{"compound": "La6Pd13Zn4", "space_group": "Im-3m, #229", "method": "r²SCAN", "highest mode slope [cm-1/GPa]": 4.7, "highest mode Gruneisen parameter": 2.59, "least Gruneisen parameter of modes from 50 cm-1": 0.6, "bulk modulus [GPa]": 105}
{"compound": "Ta3B4", "space_group": "Immm, #71", "method": "r²SCAN", "highest mode slope [cm-1/GPa]": 4.0, "highest mode Gruneisen parameter": 1.59, "least Gruneisen parameter of modes from 50 cm-1": 1.32, "bulk modulus [GPa]": 308}
{"compound": "Tl2TiO3", "space_group": "Pnma, #62", "method": "r²SCAN", "highest mode slope [cm-1/GPa]": 9.2, "highest mode Gruneisen parameter": 0.30, "bulk modulus [GPa]": 25}
{"compound": "ZrCuSiAs-type LaZnAsO", "space_group": "P4/nmm, #129", "method": "r²SCAN", "highest mode slope [cm-1/GPa]": 3.7, "highest mode Gruneisen parameter": 0.63, "least Gruneisen parameter of modes from 50 cm-1": 0.63, "bulk modulus [GPa]": 73}
{"compound": "Zr5CuSb3", "space_group": "P6_3/mcm, #193", "method": "r²SCAN", "highest mode slope [cm-1/GPa]": 3.6, "highest mode Gruneisen parameter": 1.67, "least Gruneisen parameter of modes from 50 cm-1": 0.8, "bulk modulus [GPa]": 124}
{"compound": "Heusler Rh2MnGe", "method": "r²SCAN", "highest mode slope [cm-1/GPa]": 2.4, "highest mode Gruneisen parameter": 1.97, "least Gruneisen parameter of modes from 50 cm-1": 1.97, "bulk modulus [GPa]": 208}
{"compound": "As4Se2S3", "space_group": "C2/c, #15", "method": "r2SCAN+rVV10", "highest mode slope [cm-1/GPa]": -0.3, "highest mode Gruneisen parameter": -0.02, "least Gruneisen parameter of modes from 50 cm-1": -0.1, "bulk modulus [GPa]": 19}
{"compound": "Co3Ga", "space_group": "Fm-3m, #225", "method": "r²SCAN", "highest mode slope [cm-1/GPa]": 2.7, "highest mode Gruneisen parameter": 1.98, "least Gruneisen parameter of modes from 50 cm-1": 1.98, "bulk modulus [GPa]": 183}
{"compound": "Ta3Al3C", "space_group": "Fd-3m, #227", "method": "r²SCAN", "highest mode slope [cm-1/GPa]": 4.6, "highest mode Gruneisen parameter": 1.45, "least Gruneisen parameter of modes from 50 cm-1": 1.22, "bulk modulus [GPa]": 203}
{"compound": "Ba4Au3Si20", "space_group": "Pm-3n, #223", "method": "r²SCAN", "highest mode slope [cm-1/GPa]": 7.6, "highest mode Gruneisen parameter": 1.50, "least Gruneisen parameter of modes from 50 cm-1": -0.16, "bulk modulus [GPa]": 85}
{"compound": "chalcopyrite CuBSe2", "space_group": "I-42d, #122", "method": "r²SCAN", "highest mode slope [cm-1/GPa]": 7.0, "highest mode Gruneisen parameter": 1.18, "least Gruneisen parameter of modes from 50 cm-1": -0.1, "bulk modulus [GPa]": 98}
{"compound": "TaRhP", "space_group": "Pnma, #62", "method": "r²SCAN", "remark": "In frozen waves, with the same functional and other k-points, the mode nearest to the one at 48 cm⁻¹ lies at 58, so that frequency is doubtful", "highest mode slope [cm-1/GPa]": 2.9, "highest mode Gruneisen parameter": 1.83, "least Gruneisen parameter of modes from 50 cm-1": 1.79, "bulk modulus [GPa]": 257}